Simulation summary

According to PBEsol, Bi₂Sb₄O₈Te (#2) has an electron band mass of 0.61 m_e. At the r2SCAN+rVV10 level, AuCdAs (#156) shows a calculated bandgap energy of 0.00 eV.